Relaxed structures from a DFT study of Ni on Al's site in InAl3P4 (P-43m)

They can include metastable forms and reference structures, such as a clean host or a free molecule. Learned potentials proposed many of the starting structures, and made any amorphous part.

A periodic cell (Al17In6NiP24, charge -1, atomic moments summing to 1.6 μB), relaxed in r2SCAN:
48
Lattice="-5.5794 -5.5794 5.5794 -5.5794 5.5794 5.5794 -5.5794 0 -11.1589" pbc="T T T"
P -7.037 -1.42 -9.686
Al -8.382 0.03 -8.328
P -7.064 1.521 -7.048
P -9.715 4.127 -7.017
Al -8.351 -2.806 -5.59
In -5.606 0.051 -5.62
Al -8.381 2.774 -5.568
In -11.13 -5.534 -5.545
In -11.185 -0.053 -5.52
P -9.664 -4.072 -4.118
P -7.024 -1.444 -4.145
P -9.716 1.454 -4.114
P -12.573 -1.526 -4.03
Ni -11.16 -2.919 -2.81
Al -13.927 -0.03 -2.79
Al -8.401 -0.036 -2.787
Al -2.789 0.014 -2.787
Al -11.16 2.795 -2.791
Al -5.58 2.777 -2.799
P -7.022 -4.119 -1.46
P -9.761 -1.539 -1.549
P -4.119 -1.455 -1.455
P -12.603 1.455 -1.468
P -7.056 1.45 -1.464
P -9.703 4.157 -1.473
In -11.134 -0.055 -0.062
Al -8.391 -2.764 -0.044
In -5.587 0.005 -0.003
Al -8.386 2.801 -0.012
P -9.691 -4.119 1.439
P -9.713 1.441 1.434
P -12.603 -1.458 1.451
P -7.045 -1.454 1.452
P -4.138 1.46 1.461
P -7.042 4.126 1.456
Al -5.587 -2.793 2.8
Al -13.935 0.027 2.751
Al -8.372 0.01 2.792
Al -11.156 2.795 2.77
Al -5.587 2.793 2.809
P -7.049 -4.113 4.147
P -9.704 -1.458 4.125
P -4.134 -1.459 4.134
P -7.031 1.444 4.15
Al -8.356 -2.759 5.625
In -11.151 0.007 5.582
Al -8.359 2.802 5.598
P -9.692 1.456 7.052

A periodic cell (Al17In6NiP24, charge +1), relaxed in r2SCAN with forces of up to 0.12 eV/Å left:
48
Lattice="-5.5794 -5.5794 5.5794 -5.5794 5.5794 5.5794 -5.5794 0 -11.1589" pbc="T T T"
P -7.059 -1.424 -9.653
P -7.08 1.623 -7.132
P -9.702 -1.458 -6.998
P -9.779 4.185 -6.945
In -5.53 0.113 -5.689
Al -8.298 -2.758 -5.581
Al -8.431 2.825 -5.556
In -11.202 -5.468 -5.452
In -11.178 -0.104 -5.472
P -6.956 -1.394 -4.193
P -9.724 1.436 -4.113
P -9.645 -3.964 -3.995
P -12.626 -1.599 -3.928
Ni -11.157 -2.869 -2.794
Al -8.338 -0.018 -2.848
Al -2.786 0.005 -2.775
Al -11.158 2.802 -2.78
Al -5.577 2.779 -2.782
Al -13.981 -0.012 -2.713
P -9.7 -1.613 -1.628
P -6.955 -4.121 -1.462
P -4.107 -1.467 -1.455
P -7.053 1.435 -1.47
P -9.676 4.151 -1.484
P -12.589 1.436 -1.443
In -11.134 -0.107 -0.086
Al -8.326 -2.83 -0.033
In -5.594 -0.015 -0.013
Al -8.363 2.792 -0.009
P -9.685 -4.101 1.447
P -12.61 -1.458 1.444
P -7.042 -1.467 1.444
P -9.683 1.395 1.402
P -4.202 1.456 1.491
P -7.045 4.116 1.481
Al -11.109 2.789 2.738
Al -5.585 -2.794 2.806
Al -13.88 0.026 2.808
Al -8.37 -0.028 2.801
Al -2.845 0.033 2.799
Al -5.63 2.79 2.869
P -7.052 -4.095 4.164
P -9.696 -1.474 4.155
P -7.054 1.39 4.202
Al -8.415 -2.825 5.64
In -11.139 -0.016 5.612
Al -8.371 2.79 5.614
P -9.691 1.443 7.074

A periodic cell (Al17In6NiP24, charge +1, atomic moments summing to 1.4 μB), relaxed in r2SCAN with forces of up to 0.13 eV/Å left:
48
Lattice="-5.5794 -5.5794 5.5794 -5.5794 5.5794 5.5794 -5.5794 0 -11.1589" pbc="T T T"
P -7.037 -1.431 -9.689
P -7.012 1.604 -7.096
P -9.673 -1.437 -7.047
P -9.739 4.145 -6.994
Al -8.34 -2.767 -5.603
In -11.157 -0.068 -5.551
In -5.553 0.069 -5.625
Al -8.4 2.819 -5.555
In -11.185 -5.513 -5.541
P -7.004 -1.431 -4.167
P -9.736 -3.978 -4.061
P -9.722 1.431 -4.124
P -12.588 -1.594 -4.048
Ni -11.16 -2.789 -2.787
Al -13.942 -0.04 -2.751
Al -8.379 -0.038 -2.827
Al -2.791 -0.007 -2.791
Al -11.161 2.797 -2.79
Al -5.609 2.788 -2.78
P -7.005 -4.11 -1.451
P -9.735 -1.593 -1.526
P -4.116 -1.466 -1.458
P -12.599 1.432 -1.455
P -7.069 1.425 -1.468
P -9.703 4.146 -1.471
Al -8.349 -2.817 0.016
In -11.157 -0.063 -0.03
In -5.591 -0.016 -0.015
Al -8.371 2.79 -0.013
P -9.693 1.42 1.422
P -4.162 1.468 1.449
P -9.708 -4.108 1.471
P -7.034 -1.463 1.455
P -12.645 -1.432 1.469
P -7.041 4.116 1.458
Al -5.556 -2.791 2.779
Al -8.37 -0.015 2.791
Al -13.955 0.058 2.815
Al -2.786 0.058 2.761
Al -11.137 2.785 2.76
Al -5.606 2.783 2.821
P -7.034 -4.108 4.109
P -9.706 -1.467 4.122
P -7.047 1.417 4.164
Al -8.391 -2.818 5.566
In -11.148 -0.013 5.587
Al -8.371 2.788 5.596
P -9.675 1.424 7.05

A periodic cell (Al17In6NiP24, charge +1, atomic moments summing to 2.6 μB), relaxed in r2SCAN with forces of up to 0.13 eV/Å left:
48
Lattice="-5.5794 -5.5794 5.5794 -5.5794 5.5794 5.5794 -5.5794 0 -11.1589" pbc="T T T"
In -5.586 0.009 -11.137
Al -8.353 -0.002 -8.369
P -6.993 1.541 -7.107
Al -8.385 -2.779 -5.573
In -5.567 0.01 -5.604
Al -8.358 2.799 -5.584
In -11.16 -0.034 -5.544
P -12.571 -1.518 -4.052
P -7.03 -1.435 -4.141
P -9.698 1.46 -4.131
P -12.613 4.122 -4.117
P -9.755 -4.033 -4.046
Ni -11.163 -2.793 -2.787
Al -13.937 -0.017 -2.783
Al -8.385 -0.016 -2.798
Al -2.788 -0.004 -2.79
Al -11.162 2.78 -2.788
Al -5.588 2.792 -2.779
P -7.037 -4.114 -1.467
P -9.749 -1.52 -1.527
P -4.114 -1.46 -1.457
P -7.047 1.448 -1.456
P -9.705 4.119 -1.464
P -15.291 -1.44 -1.442
P -12.628 1.46 -1.445
Al -8.381 -2.784 -0.022
In -11.16 -0.035 -0.038
In -5.584 -0.009 -0.006
Al -8.375 2.784 -0.002
P -7.039 -1.459 1.443
P -9.702 1.433 1.441
P -9.708 -4.106 1.453
P -12.618 -1.441 1.459
P -4.122 1.463 1.471
P -7.042 4.123 1.454
Al -5.574 -2.789 2.779
Al -13.968 0.004 2.791
Al -8.371 -0.022 2.79
Al -11.151 2.787 2.773
Al -5.596 2.785 2.805
P -7.033 -4.106 4.128
P -9.698 -1.464 4.135
P -4.125 -1.444 4.122
P -7.043 1.432 4.139
Al -8.358 -2.784 5.605
In -11.155 -0.006 5.577
Al -8.365 2.782 5.585
P -9.695 1.446 7.037

A periodic cell (Al17In6NiP24, charge +3), relaxed in r2SCAN:
48
Lattice="-5.5794 -5.5794 5.5794 -5.5794 5.5794 5.5794 -5.5794 0 -11.1589" pbc="T T T"
P -7.052 -1.447 -9.684
P -7.027 1.602 -7.171
P -9.706 -1.456 -7.028
P -9.745 4.169 -6.981
In -5.517 0.068 -5.65
Al -8.342 -2.737 -5.587
Al -8.399 2.842 -5.571
In -11.153 -0.051 -5.541
P -7 -1.41 -4.175
P -9.715 1.447 -4.132
P -9.725 -3.97 -3.971
P -12.604 -1.606 -3.967
Al -8.34 0.012 -2.854
Ni -11.164 -2.787 -2.783
Al -2.791 -0.005 -2.793
Al -11.162 2.799 -2.79
Al -5.583 2.786 -2.78
Al -13.978 0.008 -2.724
P -9.712 -1.614 -1.613
P -6.989 -4.112 -1.473
P -4.111 -1.466 -1.471
P -7.054 1.449 -1.467
P -9.691 4.127 -1.474
P -12.609 1.45 -1.444
Al -8.327 -2.844 0.009
In -11.167 -0.053 -0.043
In -5.592 -0.03 -0.035
Al -8.361 2.785 0.002
P -7.04 -1.459 1.442
P -9.682 1.403 1.411
P -9.705 -4.106 1.456
P -12.617 -1.453 1.45
P -4.175 1.469 1.47
P -7.044 4.118 1.468
Al -2.824 0.007 2.748
Al -11.129 2.788 2.732
Al -5.578 -2.795 2.777
Al -13.917 0.003 2.834
Al -8.368 -0.025 2.789
Al -5.616 2.791 2.845
P -7.039 -4.104 4.124
P -9.698 -1.461 4.132
P -7.057 1.404 4.17
In -5.645 -5.51 5.645
Al -8.411 -2.839 5.573
In -11.143 -0.027 5.607
Al -8.378 2.783 5.579
P -9.687 1.445 7.046

A periodic cell (Al17In6NiP24, charge -3), relaxed in r2SCAN:
48
Lattice="-5.5794 -5.5794 5.5794 -5.5794 5.5794 5.5794 -5.5794 0 -11.1589" pbc="T T T"
P -7.035 -1.428 -9.689
Al -8.33 0.05 -8.283
P -6.96 1.564 -7.131
P -9.702 -1.452 -7.005
In -5.683 0.05 -5.631
Al -8.331 2.724 -5.629
In -11.071 -5.529 -5.515
Al -8.425 -2.856 -5.508
In -11.22 -0.063 -5.498
P -7.058 -1.448 -4.106
P -9.712 1.455 -4.119
P -9.798 -4.016 -4.008
P -12.539 -1.554 -4.013
Ni -11.169 -2.79 -2.782
Al -5.613 -2.775 -2.787
Al -13.893 -0.049 -2.831
Al -2.802 0.039 -2.778
Al -11.17 2.777 -2.778
Al -8.447 -0.046 -2.729
P -9.796 -1.555 -1.547
P -15.28 -1.456 -1.456
P -7.053 1.47 -1.45
P -9.717 4.15 -1.453
P -7.056 -4.113 -1.445
P -4.139 -1.437 -1.447
P -12.628 1.451 -1.441
In -11.113 -0.062 -0.064
Al -8.44 -2.723 -0.042
In -5.593 0.029 0.023
Al -8.392 2.818 0.001
P -9.727 -4.118 1.448
P -12.632 -1.449 1.445
P -7.05 -1.446 1.472
P -9.725 1.477 1.463
P -4.12 1.465 1.468
P -7.043 4.147 1.468
Al -14.004 0.053 2.723
Al -11.177 -2.767 2.779
Al -5.58 -2.769 2.823
Al -8.375 0.038 2.799
Al -5.57 2.803 2.803
P -9.701 -1.445 4.125
P -7.03 1.477 4.141
P -7.033 -4.118 4.152
Al -8.317 -2.723 5.643
In -11.163 0.024 5.573
Al -8.366 2.819 5.601
P -9.707 1.468 7.048

A periodic cell (Al17In6NiP24, charge -2, atomic moments summing to 0.8 μB), relaxed in r2SCAN with forces of up to 0.18 eV/Å left:
48
Lattice="-5.5794 -5.5794 5.5794 -5.5794 5.5794 5.5794 -5.5794 0 -11.1589" pbc="T T T"
P -7.025 -1.424 -9.694
Al -8.336 0.064 -8.325
P -6.994 1.569 -7.093
P -9.671 -1.45 -7.031
Al -8.373 -2.844 -5.561
In -5.639 0.064 -5.63
Al -8.368 2.737 -5.596
In -11.098 -5.518 -5.536
In -11.198 -0.088 -5.525
P -9.748 -4.013 -4.068
P -12.576 -1.576 -4.068
P -7.025 -1.452 -4.139
P -9.719 1.425 -4.116
Ni -11.16 -2.799 -2.791
Al -5.585 -2.786 -2.801
Al -13.901 -0.072 -2.819
Al -8.42 -0.073 -2.76
Al -2.792 0.014 -2.789
Al -11.161 2.776 -2.79
Al -5.61 2.797 -2.806
P -9.745 -1.576 -1.508
P -4.123 -1.454 -1.451
P -12.602 1.425 -1.461
P -7.059 1.443 -1.463
P -9.713 4.152 -1.467
P -7.033 -4.112 -1.446
In -11.117 -0.084 -0.056
Al -8.393 -2.752 -0.009
In -5.59 0.008 0.007
Al -8.387 2.803 -0.016
P -12.646 -1.446 1.449
P -9.714 1.45 1.44
P -4.13 1.466 1.446
P -9.712 -4.121 1.457
P -7.029 -1.456 1.475
P -7.038 4.129 1.452
Al -13.984 0.064 2.744
Al -5.555 -2.782 2.807
Al -8.371 0.018 2.791
Al -5.58 2.79 2.801
P -7.031 -4.121 4.124
P -9.713 -1.458 4.105
P -7.028 1.448 4.147
P -4.136 4.121 4.134
Al -8.349 -2.752 5.591
In -11.151 0.008 5.57
Al -8.354 2.803 5.6
P -9.686 1.443 7.045

A periodic cell (Al17In6NiP24, atomic moments summing to 0.8 μB), relaxed in r2SCAN with forces of up to 0.20 eV/Å left:
48
Lattice="-5.5794 -5.5794 5.5794 -5.5794 5.5794 5.5794 -5.5794 0 -11.1589" pbc="T T T"
P -7.037 -1.406 -9.673
P -7.074 1.636 -7.058
P -9.673 -1.433 -7.036
P -9.758 4.159 -6.975
In -5.566 0.106 -5.653
Al -8.298 -2.775 -5.622
In -11.163 -5.474 -5.506
In -11.179 -0.101 -5.509
Al -8.435 2.815 -5.527
P -6.984 -1.414 -4.18
P -9.663 -3.953 -4.094
P -9.735 1.422 -4.102
P -12.578 -1.615 -4.008
Ni -11.161 -2.914 -2.79
Al -13.931 -0.061 -2.754
Al -8.389 -0.064 -2.81
Al -2.788 0.008 -2.786
Al -11.156 2.806 -2.786
Al -5.598 2.792 -2.787
P -9.745 -1.619 -1.558
P -6.989 -4.102 -1.452
P -4.108 -1.459 -1.45
P -12.576 1.423 -1.469
P -7.069 1.431 -1.477
P -9.691 4.169 -1.479
In -11.127 -0.098 -0.063
Al -8.354 -2.793 -0.012
In -5.594 -0.001 -0.012
Al -8.377 2.797 -0.018
P -9.698 1.419 1.417
P -9.696 -4.101 1.459
P -7.029 -1.461 1.455
P -12.634 -1.43 1.466
P -4.171 1.472 1.457
P -7.044 4.122 1.46
Al -5.556 -2.788 2.796
Al -8.366 -0.006 2.793
Al -13.934 0.077 2.786
Al -2.798 0.079 2.796
Al -11.128 2.8 2.754
Al -5.611 2.792 2.834
P -7.04 -4.101 4.13
P -9.703 -1.461 4.133
P -7.039 1.414 4.179
Al -8.383 -2.795 5.601
In -11.142 0.001 5.593
Al -8.357 2.798 5.611
P -9.669 1.43 7.064

A periodic cell (Al17In6NiP24, atomic moments summing to 2.1 μB), relaxed in r2SCAN with forces of up to 0.14 eV/Å left:
48
Lattice="-5.5794 -5.5794 5.5794 -5.5794 5.5794 5.5794 -5.5794 0 -11.1589" pbc="T T T"
Al -8.36 0.023 -8.369
P -6.993 1.521 -7.095
P -9.715 4.137 -7.018
Al -8.384 -2.783 -5.564
In -11.165 -0.032 -5.553
In -5.577 0.025 -5.615
Al -8.358 2.796 -5.593
In -11.161 -5.553 -5.548
P -9.754 -4.055 -4.059
P -12.57 -1.519 -4.053
P -7.026 -1.44 -4.142
P -9.703 1.456 -4.134
Ni -11.162 -2.79 -2.786
Al -13.934 -0.015 -2.775
Al -8.386 -0.014 -2.805
Al -2.791 0.006 -2.79
Al -11.162 2.79 -2.79
Al -5.586 2.79 -2.783
P -7.024 -4.123 -1.457
P -9.748 -1.523 -1.526
P -4.122 -1.459 -1.463
P -7.05 1.443 -1.461
P -9.698 4.124 -1.463
P -12.621 1.457 -1.443
Al -8.383 -2.797 -0.019
In -11.154 -0.032 -0.031
In -5.584 -0.005 -0.007
Al -8.368 2.789 -0.001
P -7.044 -1.46 1.443
P -9.702 1.437 1.439
P -9.71 -4.119 1.453
P -1.463 -1.451 1.461
P -12.621 -1.446 1.458
P -4.14 1.455 1.458
P -7.037 4.124 1.461
Al -5.577 -2.791 2.783
Al -13.962 0.024 2.79
Al -8.37 -0.007 2.789
Al -11.156 2.787 2.772
Al -5.587 2.788 2.808
P -7.032 -4.119 4.128
P -9.693 -1.463 4.135
P -4.12 -1.449 4.121
P -7.04 1.437 4.142
Al -8.357 -2.797 5.603
In -11.155 -0.006 5.58
Al -8.373 2.788 5.583
P -9.693 1.442 7.04

A periodic cell (Al17In6NiP24, charge +2, atomic moments summing to 0.7 μB), relaxed in r2SCAN:
48
Lattice="-5.5794 -5.5794 5.5794 -5.5794 5.5794 5.5794 -5.5794 0 -11.1589" pbc="T T T"
P -7.053 -1.441 -9.662
P -7.042 1.606 -7.145
P -9.703 -1.456 -7.013
P -9.757 4.171 -6.962
In -5.518 0.082 -5.656
Al -8.328 -2.746 -5.577
Al -8.407 2.835 -5.558
In -11.216 -5.499 -5.484
In -11.16 -0.074 -5.508
P -6.98 -1.407 -4.175
P -9.717 1.442 -4.122
P -9.7 -3.971 -3.979
P -12.615 -1.597 -3.95
Ni -11.16 -2.805 -2.777
Al -8.335 0.003 -2.848
Al -2.787 -0.005 -2.779
Al -11.158 2.799 -2.779
Al -5.577 2.781 -2.774
Al -13.978 0.002 -2.709
P -9.7 -1.604 -1.605
P -6.97 -4.121 -1.462
P -4.108 -1.467 -1.455
P -7.051 1.44 -1.462
P -9.683 4.135 -1.471
P -12.601 1.446 -1.433
In -11.154 -0.075 -0.055
Al -8.319 -2.84 -0.004
In -5.591 -0.022 -0.016
Al -8.36 2.786 0.002
P -7.038 -1.466 1.45
P -9.681 1.399 1.415
P -9.69 -4.103 1.458
P -12.613 -1.452 1.458
P -4.188 1.459 1.486
P -7.043 4.115 1.477
Al -11.117 2.788 2.746
Al -5.579 -2.799 2.795
Al -13.904 0.017 2.831
Al -8.368 -0.03 2.8
Al -2.83 0.02 2.773
Al -5.622 2.789 2.858
P -7.045 -4.1 4.148
P -9.696 -1.469 4.149
P -7.055 1.397 4.19
Al -8.416 -2.837 5.611
In -11.139 -0.021 5.614
Al -8.374 2.785 5.603
P -9.685 1.44 7.067

A periodic cell (Al35In12NiP48, charge -1, atomic moments summing to 1.5 μB), relaxed in r2SCAN:
96
Lattice="5.5794 11.1589 5.5794 5.5794 5.5794 -11.1589 -5.5794 11.1589 -5.5794" pbc="T T T"
In 0.035 16.792 -16.69
Al 2.79 11.153 -13.936
Al -0.001 13.964 -13.946
Al 2.76 22.267 -13.935
P 4.125 12.6 -12.596
P 1.451 15.301 -12.614
P 4.102 23.767 -12.623
In 0.004 11.172 -11.159
Al 2.783 13.951 -11.167
In -0.039 16.8 -11.214
Al 2.761 19.548 -11.201
In 5.572 22.331 -11.156
Al 2.812 8.392 -11.115
In 5.548 11.103 -11.102
P 1.473 12.612 -9.7
P -1.445 15.295 -9.719
P 4.129 15.279 -9.71
P 1.457 18.196 -9.717
P 7.043 18.194 -9.691
P 4.117 20.859 -9.716
P 7.036 23.774 -9.69
P 4.162 9.63 -9.613
Ni 5.586 8.251 -8.405
Al 0 8.369 -8.368
Al 2.807 11.12 -8.382
Al 5.582 13.937 -8.371
Al 0.011 13.95 -8.391
Al 2.785 16.735 -8.386
Al 8.377 16.736 -8.354
Al 5.577 19.533 -8.37
Al 2.787 22.316 -8.379
Al 2.796 5.603 -8.339
P 4.098 7.119 -7.073
P 6.975 9.616 -7.123
P -1.445 12.62 -7.063
P 1.441 9.705 -7.027
P 4.12 12.607 -7.044
P 1.458 15.282 -7.04
P 7.033 15.279 -7.031
P 4.113 18.195 -7.046
P 9.699 18.199 -7.019
P 1.451 20.863 -7.037
P 7.035 20.858 -7.024
P 4.117 23.777 -7.043
Al 2.79 2.792 -5.576
In 0 5.584 -5.576
Al -2.792 8.368 -5.573
Al 2.777 8.356 -5.58
In 5.608 11.106 -5.64
In -0.009 11.164 -5.581
Al -2.77 13.929 -5.582
Al 2.794 13.938 -5.588
Al 8.376 13.953 -5.568
In 0.004 16.745 -5.582
In 5.58 16.747 -5.581
Al 2.789 19.53 -5.582
P 1.455 7.026 -4.104
P -1.442 9.685 -4.121
P 4.126 9.705 -4.136
P 1.461 12.614 -4.122
P 7.027 12.601 -4.14
P -4.067 12.658 -4.099
P -1.439 15.283 -4.132
P 4.123 15.279 -4.131
P 9.706 15.305 -4.119
P 1.46 18.201 -4.117
P 7.031 18.192 -4.118
P 4.124 20.864 -4.13
Al 0.001 2.787 -2.772
Al 2.788 5.564 -2.784
Al -0.001 8.348 -2.776
Al 5.579 8.368 -2.805
Al 2.792 11.146 -2.796
Al -2.782 11.163 -2.813
Al 0.003 13.948 -2.79
Al 5.582 13.94 -2.799
Al 2.79 16.732 -2.79
Al -0.005 19.526 -2.777
Al 2.789 22.311 -2.788
P 4.123 7.038 -1.464
P 1.455 9.698 -1.451
P -1.453 12.616 -1.463
P 4.114 12.618 -1.463
P 7.027 15.276 -1.454
P 4.115 18.196 -1.459
P 1.457 4.12 -1.44
P 1.454 15.286 -1.448
P 1.448 20.868 -1.442
Al 2.785 8.357 0.005
In 0.002 11.168 -0.002
In 5.576 11.165 -0.001
Al 2.79 13.949 0.006
P 1.459 7.022 1.459
P 4.125 9.701 1.456
P 7.035 12.616 1.46
P 4.127 15.281 1.46

A periodic cell (Al35In12NiP48, charge +1), relaxed in r2SCAN with forces of up to 0.12 eV/Å left:
96
Lattice="5.5794 11.1589 5.5794 5.5794 5.5794 -11.1589 -5.5794 11.1589 -5.5794" pbc="T T T"
P 1.452 18.311 -15.116
Al 2.799 11.155 -13.934
Al -0.002 13.967 -13.942
Al 2.822 16.756 -13.905
P 4.143 12.574 -12.564
P 1.461 15.294 -12.605
P 4.124 23.765 -12.603
In -0.021 11.181 -11.161
In -0.004 16.834 -11.24
Al 2.844 19.502 -11.156
In 5.577 5.681 -11.065
In 5.586 11.093 -11.08
Al 2.794 13.952 -11.149
P 1.44 12.629 -9.7
P 7.048 12.59 -9.678
P -1.452 15.335 -9.748
P 4.14 15.28 -9.702
P 1.467 18.197 -9.714
P 4.134 20.87 -9.701
P 7.045 23.785 -9.676
P 4.079 9.581 -9.603
Ni 5.581 8.446 -8.405
Al -2.806 11.182 -8.353
Al 2.747 11.156 -8.365
Al 5.587 13.941 -8.367
Al -0.01 13.989 -8.378
Al 2.794 16.731 -8.378
Al 8.384 16.735 -8.351
Al 0.012 19.525 -8.378
Al 5.58 19.531 -8.368
Al 2.782 22.311 -8.378
P 4.168 7.172 -7.185
P 7.064 9.539 -7.123
P 4.127 12.592 -7.055
P 4.107 23.788 -7.051
P 1.417 9.714 -7.035
P -1.473 12.641 -7.021
P 1.462 15.283 -7.034
P 7.035 15.284 -7.032
P 4.109 18.206 -7.048
P 9.697 18.218 -7.01
P 1.445 20.87 -7.035
P 7.016 20.881 -7.036
In 5.59 11.079 -5.67
Al 2.787 2.81 -5.594
Al -2.797 8.391 -5.551
Al 2.79 8.402 -5.619
In -0.015 11.182 -5.564
Al 2.798 13.938 -5.587
Al 8.368 13.947 -5.585
In 5.552 16.736 -5.601
In 0.033 16.769 -5.579
Al 2.783 19.542 -5.58
Al 8.314 19.532 -5.578
Al -2.775 13.984 -5.537
P 7.029 12.572 -4.175
P 1.472 7.035 -4.149
P -1.445 9.706 -4.1
P 4.14 9.693 -4.146
P 1.477 12.609 -4.123
P -1.402 15.291 -4.119
P 4.116 15.281 -4.13
P 9.698 15.298 -4.122
P 1.464 18.224 -4.097
P 6.986 18.202 -4.134
P 4.099 20.888 -4.12
Al 0 2.795 -2.775
Al 2.797 5.593 -2.794
Al 0.021 8.356 -2.769
Al 2.811 11.152 -2.797
Al 0.04 13.948 -2.777
Al 5.583 13.938 -2.825
Al -2.759 16.705 -2.795
Al 2.791 16.743 -2.784
Al 8.355 16.776 -2.829
Al 5.543 19.541 -2.792
Al 0 19.553 -2.755
P 4.132 7.039 -1.458
P 1.487 9.688 -1.452
P 4.132 12.625 -1.465
P 7.037 15.3 -1.481
P 1.462 4.125 -1.435
P -1.393 12.603 -1.437
P 1.476 15.289 -1.44
P 4.102 18.215 -1.445
P 1.442 20.921 -1.392
Al 2.806 8.355 0.013
In 0.05 11.143 0.021
In 5.58 11.173 0.005
Al 2.805 13.948 0.011
In 0.019 16.75 0.015
In 5.571 16.745 -0.014
P 4.135 9.705 1.466
P 1.48 12.619 1.48
P 7.037 12.64 1.458
P 4.137 15.289 1.461

A periodic cell (Al35In12NiP48, charge -2, atomic moments summing to 0.8 μB), relaxed in r2SCAN:
96
Lattice="5.5794 11.1589 5.5794 5.5794 5.5794 -11.1589 -5.5794 11.1589 -5.5794" pbc="T T T"
P 1.438 18.296 -15.222
Al 2.791 11.158 -13.944
Al 0.002 13.977 -13.949
Al 2.749 22.237 -13.911
P 4.12 12.615 -12.612
P 1.45 15.31 -12.614
P 4.119 18.193 -12.616
P 4.102 23.763 -12.627
In 0.011 11.168 -11.166
Al 2.774 13.95 -11.174
Al -2.784 13.951 -11.154
In -0.059 16.804 -11.213
Al 2.766 19.557 -11.18
In 5.568 22.329 -11.156
Al 2.814 8.409 -11.137
In 5.518 11.086 -11.118
P 4.167 9.595 -9.655
P 1.477 12.601 -9.699
P 7.032 12.573 -9.701
P -1.445 15.281 -9.706
P 4.129 15.263 -9.707
P 1.46 18.181 -9.709
P 7.039 18.181 -9.695
P 4.13 20.858 -9.7
P 7.035 23.777 -9.697
Ni 5.574 8.352 -8.374
Al 2.829 11.079 -8.416
Al 0.007 13.932 -8.389
Al 5.582 13.911 -8.37
Al 2.782 16.72 -8.384
Al 8.379 16.724 -8.357
Al 0.003 19.516 -8.384
Al 5.58 19.53 -8.37
Al 2.791 22.316 -8.376
Al 2.827 5.628 -8.321
P 4.15 7.13 -7.087
P 6.999 9.579 -7.098
P -1.447 12.61 -7.057
P 1.454 9.687 -7.033
P 4.125 12.574 -7.045
P 1.46 15.263 -7.036
P 7.032 15.266 -7.033
P 4.12 18.18 -7.048
P 9.696 18.188 -7.03
P 1.454 20.858 -7.034
P 7.029 20.858 -7.046
P 4.122 23.78 -7.044
In 0.011 5.584 -5.577
Al 2.804 8.317 -5.599
Al -2.792 8.372 -5.58
In -0.002 11.146 -5.594
In 5.637 11.077 -5.639
Al -2.804 13.899 -5.562
Al 2.802 13.913 -5.591
Al 8.386 13.953 -5.564
In -0.002 16.724 -5.579
In 5.591 16.741 -5.573
Al 2.795 19.518 -5.586
In -5.523 11.236 -5.521
P 1.455 7.027 -4.1
P -1.458 9.703 -4.125
P 4.129 9.69 -4.137
P 1.462 12.599 -4.12
P 7.032 12.604 -4.135
P -1.447 15.267 -4.13
P 4.126 15.266 -4.131
P 9.71 15.314 -4.124
P 1.458 18.192 -4.122
P 7.046 18.192 -4.126
P 4.13 20.855 -4.136
Al -0.001 2.78 -2.775
Al 2.78 5.55 -2.783
Al -0.013 8.356 -2.788
Al 2.797 11.128 -2.799
Al -2.825 11.204 -2.834
Al -0.005 13.935 -2.79
Al 5.592 13.938 -2.793
Al 2.791 16.724 -2.793
Al -0.002 19.52 -2.774
Al 5.591 19.517 -2.795
Al 2.796 22.303 -2.79
P 4.123 7.025 -1.464
P 4.113 12.612 -1.466
P 7.037 15.279 -1.455
P 4.116 18.19 -1.463
P 1.447 20.867 -1.45
P 1.453 4.11 -1.444
P 1.453 9.685 -1.45
P 1.452 15.279 -1.45
Al 2.778 8.334 0.008
In -0.009 11.157 -0.008
In 5.574 11.158 0
Al 2.788 13.942 0.006
P 4.123 9.686 1.451
P 7.037 12.608 1.457
P 4.128 15.28 1.452
